Simulation summary

When the reaction Mo(PhEt)2* → Mo(cyclo[C(CHCH3)CHCHCHCHCH])(PhEt)* + H* on Mo(321) precovered with 7.8 H per nm² (1.67 nm² cell, PhEt: ethylbenzene) is calculated with rev-vdW-DF2 (remark: this method missed its lab check on clean surfaces' barriers; it binds differently on the clean surface), the difference in gas-referenced transition-state energy between the covered and clean surfaces (covered − clean) is 0.90 eV.
We ran LAK on r2SCAN geometries on an O atom (bonded to 2 In and 1 Ga; 3.65 Å from the defect) at an O vacancy (charge 0; the missing O was bonded to 2 In and 1 Ga; nearest metals In at 1.6 Å, Ga at 1.7 Å, In at 2.2 Å, In at 3.1 Å and Zn at 3.5 Å) in amorphous 3:1:1 indium-gallium-zinc oxide (remark: such values missed their lab check; a learned potential made the glass) and found that its ¹⁷O quadrupolar coupling constant C_Q is 3.29 MHz.
When interstitial chlorine in amorphous indium gallium zinc oxide (In:Ga:Zn = 2:3:1) (mean over sites, Fermi level at the conduction band minimum, against ½Cl2) is calculated with HISS (remark: a learned potential made the glass; not checked against measurements), the formation energy at charge -1 is -1.25 eV.
We ran r2SCAN+rVV10 on one Se atom on suspended h-BN monolayer with a four-atom hole around a removed N and its three neighbours, 6 rim dangling bonds each capped by one H (at the transition state for passing through) and found that its harmonic wavenumber ν̃ of the highest-frequency guest mode (rigid membrane) is 232 cm⁻¹ and its frozen-sheet ν̃_harm of the 2nd highest guest mode is 179 cm⁻¹.
When an O atom (bonded to 2 Ga and 2 Zn; to 2 Ga and 1 Zn without the defect; 2.85 Å from the defect) at interstitial H (charge -1; as H on metal; nearest metals Zn at 1.6 Å, Zn at 1.9 Å, Zn at 2.7 Å, Ga at 2.9 Å and Zn at 3.3 Å) in amorphous In-Ga-Zn oxide (In:Ga:Zn = 1:3:6) is calculated with LAK on r2SCAN geometries (remark: such values missed their lab check; a learned potential made the glass; usually not the lowest form at this charge; includes a lasting rearrangement of the glass; the sign means little, as η is near 1), the ¹⁷O quadrupolar coupling constant C_Q is -2.68 MHz.
When a missing O atom with added Cl near the SiO₂/Si(001) interface (model 2) (0.8 Å into the Si from interface 1) is calculated with HISS (remark: one site in one model; a metastable level in HSE06; the passivant doesn't stay bonded at the defect; its rebonding leaves an atom further out short of a bond; its depth differs with its charge; the same calculation in HSE06 missed its lab check), the thermodynamic charge-state transition energy (+1/0) from the top of the silicon valence band is 1.08 eV and the thermodynamic charge-state transition energy (0/-1) from the top of the silicon valence band is 0.79 eV.
We ran HSE06 on r2SCAN geometries on an O atom (bonded to 1 In and 2 Ga at 1.81 to 2.30 Å) in indium gallium oxide (amorphous, 1 In per 5 Ga) (defect-free, quenched sample 3) (remark: such values missed their lab check; a learned potential made the glass) and found that its ¹⁷O quadrupolar coupling constant C_Q is 5.86 MHz.
We ran ωB97X-D3(BJ) on the gas-phase silylation reaction Sb(N(CH₃)₂)3 + SiH₄ → Sb(N(CH₃)₂)2(SiH₃) + HN(CH₃)₂ and found that its Sb–N interatomic distance for the bond that reacts in the first reactant is 2.01 Å, its first-reactant Mayer bond order for the Sb–N bond that undergoes reaction is 0.89, its q(Sb) (Hirshfeld, reactant 1) is 0.45 e, its length of the hydrogen–silicon bond that reacts in the second reactant is 1.48 Å and its MBO(H–Si) for the reacting bond in the second reactant is 0.96.
When SiHCl₃* dissociation to SiHCl₂* + Cl* on the (112) face of Si-terminated tetragonal MoSi₂ carrying 1.8 C₆H₆ per nm² (1.65 nm² cell) is calculated with harmonic transition-state theory on rev-vdW-DF2 (remark: this method missed its lab check on clean surfaces' barriers; a lower path may have been missed; the saddle is mainly another motion than the bond's breaking), the log₁₀ of the forward rate constant k_f (s⁻¹) at 200 °C is 7.6, the log₁₀ of the forward rate constant k_f (s⁻¹) at 300 °C is 8.4, the log₁₀ of the forward rate constant k_f (s⁻¹) at 400 °C is 8.9 and the log10 of the reactive sticking coefficient at 300 °C, neglecting site blocking by the layer is -2.5.
When a pair made of Zr at the Hf position and Ba at the Hf position (Zr_{Hf}–Ba_{Hf}) in m-HfO₂ (charge -1, spin 1/2, about C1 symmetry, nucleus: Zr with 7 O at 1.93 to 2.28 Å, part of the defect, 4.68 Å from the atom with the most spin) is calculated with DFT-HSE06 (remark: this charge is never the stable one; the isotropic part lacks core polarization), the anisotropic component (A∥ − A_iso)/2 of the ⁹¹Zr hyperfine tensor is -0.08 MHz.
We ran r2SCAN on r2SCAN+rVV10 geometries on a surface Ni atom (bonded to 5 Si, and to Cl of the adsorbate; 0.2 Å above the adsorbate-free surface's top heavy atom) beside reacted WCl5 (split into Cl4W (on Ni and Si) and Cl (on Si)) on pristine (010) facet of Pnma NiSi (smallest lattice constant b) (coverage 0.89 per nm²) (remark: the thin slab distorts; the surface is metastable, as it has a lower form; other products may be lower) and found that its Bader effective charge of nickel in the ground state is -0.04 e and its Bader charge on Ni in the core-hole state, including the charge of the hole is 0.24 e.
When an ordered monolayer of the amine C4H11N (R-NH2 → RNH2*, R = butyl) on bare Ag(111) (3.97 molecules per nm², 2 per cell) is calculated with r2SCAN+rVV10 on rev-vdW-DF2 geometries (remark: not checked against measurements), the work function of the bare surface is 4.55 eV.
When defect complex of C_O and F near the interface of amorphous HfO₂ on amorphous InGaZnO₄ (0.9 Å into the amorphous InGaZnO4 from interface 1) is calculated with DFT-r2SCAN (remark: one site in one model; one charge is only metastable; includes a wider rearrangement of the stack; an unsure charge correction; the same calculation in HSE06 missed its lab check), the E(+3/+2) − E_V, with E_V of amorphous InGaZnO₄ is 3.42 eV and the E(+3/+1) − E_V, with E_V of amorphous InGaZnO₄ is 2.68 eV.
When B at a vacancy trap on the C sublattice of V₂AlC (P6₃/mmc, hexagonal) (B next to 6 V) is calculated with RPBE on rescaled r2SCAN geometries (remark: not checked against measurements), the binding energy of interstitial boron to the vacancy excluding ZPE (positive for attraction) is 3.45 eV and the trapping energy of interstitial boron at the vacancy (positive if trapping is favourable, including r2SCAN zero-point energy) is 3.41 eV.
When a surface Co atom (bonded to H and 9 Co; level with the adsorbate-free surface's top heavy atom; one of 2 alike) beside the adsorbed product of the step OH* → O* + H* (earlier: OH is adsorbed alone) on adsorbate-free Co (0001) facet (coverage 1.19 per nm²) is calculated with RPBE ΔSCF on r2SCAN+rVV10 geometries (remark: its calibration, in a metal, may not carry over; the product may have lower forms; about the mean of a spin-split line), the Co 2p3/2 binding energy (referenced to the Fermi level, calibrated to one measured line) is 778.12 eV.
When the band of the bend of CH bonded to two C, Pt and Ru (the highest in wavenumber of 8 such; one mode per cell) at the reacting site after the step Pt(MeCp)Me3 → C9H15Pt* + H* (Pt(MeCp)Me3 dissociates at a C-H bond of the ring's methyl) on bare (0001)-oriented Ru (1.0 nm² cell) is calculated with r2SCAN+rVV10 (remark: the product may have lower forms), the relative contribution of the named vibration to the band is 48 %.
We ran DD-PBE0 on HSE06 geometries on a pair made of Zr at the Al position and Hf at the Al position (Zr_{Al}–Hf_{Al}) in α-Al₂O₃ (charge +1, spin 1/2, about C3 symmetry, nucleus: Hf with 6 O at 2.00 to 2.13 Å, part of the defect, 2.75 Å from the atom with the most spin) and found that its Voronoi atomic spin population ρ is 0.243 electrons.
We ran optB88-vdW on rev-vdW-DF2 geometries on an ordered monolayer of the amine C8H19N (R-NH2 → RNH2*, R = octyl) on clean RuAl(110) surface (3.99 molecules per nm², 1 per cell) (remark: this kind of calculation missed its lab check; r2SCAN+rVV10's magnetism here may be an artefact; such changes were mostly too negative; noisy by about 0.05 eV) and found that its ΔWF upon coating is -2.60 eV.
We ran DFT-HSE06 on a pair made of an As vacancy and Be at the Al position (V_{As}–Be_{Al}) in cubic AlAs (in its lowest form at each charge) (remark: not checked against measurements) and found that its ΔE^f (q = 0, hydrostatic, ΔV/V_0 = -1.5%) is -169 meV, its ΔE^f (q = 0, hydrostatic, ΔV/V_0 = +1.5%) is 147 meV, its strain-induced change in formation energy of the defect in charge state 0, most favourable orientation, (001) biaxial strain of +2% is 172 meV and its ΔE_form (+1% strain, uniaxial stress ∥ [110], q = 0, most stable orientation) is 15 meV.
We ran DD-PBE0 on HSE06 geometries on a pair made of a La vacancy and Si at the La position (V_{La}–Si_{La}) in A-La₂O₃ (charge -1, spin 1/2, about C1 symmetry, nucleus: La with 7 O at 2.35 to 2.99 Å, 4.15 Å from the atom with the most spin) (remark: this charge is never the stable one) and found that its Voronoi atomic spin population ρ is 0.000 electrons.
We ran optB88-vdW//rev-vdW-DF2 on the reaction Ni(EtCp)2* → Ni(EtCp)* + (EtCp)* on Al/Ni-terminated NiAl(110) precovered with 1.8 CH3CH(CH2)CH3 per nm² (1.64 nm² cell) (remark: the same calculation in rev-vdW-DF2 missed its lab check on clean surfaces' barriers; DFT didn't follow the whole path; it binds differently on the clean surface; the clean surface's value is doubtful) and found that its difference in gas-referenced transition-state energy between the covered and clean surfaces (covered − clean) is -0.25 eV.
When one additional N atom incorporated in an amorphous Ti₃₅Si₂₂N₄₃ matrix (mean over cells, without zero-point energy) is calculated with DFT-r2SCAN (remark: not checked against measurements; exchange with the host's own atoms wasn't searched, and may be easier; for H in metallic glasses such barriers are mostly above the measured ones; a learned potential made the glass), the activation energy for permeation per atom relative to N₂ gas is 0.46 eV.
When a surface Ti atom (bonded to 5 N, and to Cl of the adsorbate; level with the adsorbate-free surface's top heavy atom; one of 3 alike) beside intact adsorbed MoOCl4 on clean TiN(100) (coverage 0.86 per nm²) is calculated with r2SCAN on r2SCAN+rVV10 geometries (remark: partly dissociated, with a bond stretched by over 18%; may be in another magnetic state; may include a change of magnetic state), the Bader charge on Ti in the core-hole state, including the charge of the hole is 1.45 e and the μ_spin(Ti) with the core hole is 1.94 μ_B.
When a Ga atom (bonded to 4 O; 3.24 Å from the defect) at an O vacancy with one H 4.2 Å away (charge -1; as H on metal; the missing O was bonded to 2 In, 1 Ga and 1 Zn; the metals nearest to the vacant site are In at 1.6 Å, In at 2.0 Å, Zn at 2.2 Å, Ga at 3.3 Å and Ga at 3.4 Å) in InGaZnO₄ in the amorphous phase is calculated with HSE06 on r2SCAN geometries (remark: such values missed their lab check; a learned potential made the glass; metals trap two of the electrons, and in HSE06 such forms are almost never as stable as charge +1), the NQCC C_Q for Ga-71 is 26.0 MHz.